DFT results

We ran GGA-PBE on the (001) surface of KNi5TlS2 [P4/mmm] (no spin) and found that its electron work function is 1.4 eV.
We ran r²SCAN on the (210) surface of PdPtSi [Pnma] and found that its electron work function is 5.2 eV.
When CrB-type YbSi (111) is calculated with r2SCAN+rVV10, the electron work function is 3.6 eV.
We ran r2SCAN+rVV10 on Rh2CaSi2 (001) [I4/mmm] (differently terminated) and found that its electron work function is 2.5 eV.